compound  system  method  remark  result
N2 adsorbed on (0001)-oriented ruthenium after prior adsorption of 1.9 C₅H₅ groups per nm²  cell cross-section 1.59 nm^2  RPBE//rev-vdW-DF2  the same calculation in rev-vdW-DF2 missed its lab check on clean surfaces  adsorption energy ΔE_ads (exothermic negative) -0.23 eV
H2O adsorbed on the Rh(111) surface precovered with 11.9 × 10^14 F atoms/cm²  cell cross-section 1.01 nm^2  rev-vdW-DF2  this method missed its lab check on clean surfaces  adsorption energy ΔE_ads (exothermic negative) -1.51 eV; ΔΔE_ads vs. clean surface (positive = weaker binding) -1.00 eV
Co(acac)3 adsorbed on Co/Si-terminated CoSi(100) precovered with 20.5 Co per nm²  1.56 nm² cell, acac: acetylacetonate  RPBE//rev-vdW-DF2  the same calculation in rev-vdW-DF2 missed its lab check on clean surfaces; may include the slab's own magnetism  adsorption energy ΔE_ads (exothermic negative) 1.33 eV; ΔΔE_ads vs. clean surface (positive = weaker binding) 0.54 eV
ZrI3 adsorbed on Al-terminated D023-ZrAl3(110)  -  r2SCAN+rVV10//rev-vdW-DF2  the same calculation in rev-vdW-DF2 missed its lab check  adsorption energy ΔE_ads (exothermic negative) -3.41 eV; formation energy referenced to solid Zr and gas-phase HI and H2 -6.19 eV
RuCp2 adsorbed on α-cristobalite SiO2(101) with 4.9 Cl per nm²  coverage 0.61 per nm², intact  rev-vdW-DF2//r2SCAN+rVV10  not checked against measurements  adsorbate binding energy Eb (more negative = stronger binding) -0.40 eV
SiH2I2 on clean GaN(10-10)  adsorbed without dissociation, 1.01/nm²  RPBE-D3//r2SCAN+rVV10  not checked against measurements; at best metastable, as a reacted form is lower in r2SCAN+rVV10  adsorbate binding energy Eb (more negative = stronger binding) -0.94 eV
MoF5_ad on the Si termination of tetragonal MoSi2(112) already bearing Mo adatoms at an areal density of 19.4 nm⁻²  cell cross-section 1.24 nm^2  r2SCAN+rVV10//rev-vdW-DF2  the same calculation in rev-vdW-DF2 missed its lab check on clean surfaces; the surface itself rearranges; an adsorbed state may be short-lived; it may split as it lands  adsorption energy ΔE_ads (exothermic negative) -6.70 eV; ΔΔE_ads vs. clean surface (positive = weaker binding) -3.29 eV
Al(N(CH3)2)2(iPr-amd) adsorbed on Al-terminated NiAl(100)  iPr-amd: N,N'-diisopropylacetamidinate  RPBE//rev-vdW-DF2  the same calculation in rev-vdW-DF2 missed its lab check  adsorption energy ΔE_ads (exothermic negative) 0.05 eV; formation energy ΔEf with respect to solid aluminum and gaseous CH4, NH3 and H2 11.77 eV